Simulation summary

According to PET-OMat-S (machine-learned potential), BaSrBr2I2 [Imma] (remark: doubtful: the cell and its end members may not have kept one structure) has an alloy formation enthalpy from the P4/nmm parent compounds BaBrI and SrBrI of 4.995 meV atom⁻¹. According to DFT (PBEsol), Sr3BaBr4I4 [#107] (remark: doubtful: the cell and its end members may not have kept one structure) has an alloy formation enthalpy from the P4/nmm parent compounds BaBrI and SrBrI of 3.761 meV atom⁻¹.